[DFT (LDA)] ordered Hf0.5Ti0.5Se2, 2D form: E_vac − EF = 5.5 eV
[optB88-vdW] NbRu3Ge2 (P4/mmm), (101) surface, 5.7 Å film (remark: doubtful: it includes the strain energy of another functional's geometry): surface energy per unit area = 1.9 J/m^2
[MS0] NbKO3 (R-3), (10-11) slab, 9.1 Å thick layer (remark: doubtful: it includes the strain energy of another functional's geometry): surface energy per unit area = 0.4 J/m^2
[DFT-r2SCAN] BiAsSe (Pnma), (110) slab, 5.2 Å thick layer: VBM depth below vacuum = 4.4 eV
[DFT-HSE06] MnSbS2Cl (Pnma), (010) slab, 3.8 Å thick layer (remark: not the ground state): VBM depth below vacuum = 6.7 eV
[r2SCAN+rVV10] Mo2Nb5Ti5 (C2/m), substitutional vanadium on the Nb site (next to 2 Mo, 4 Nb and 8 Ti), 6.67% V substitution: density of electronic states g(E) within roughly 0.4 eV on either side of the Fermi level = 1.343 states/eV per atom
[HISS] VWIr2 (Imma): theoretical band gap = 0.0 eV
[DFT-PBEsol] FeAsO4 (Pmn21) (remark: not the ground state; without LO-TO splitting): top zone-centre optical mode = 810 1/cm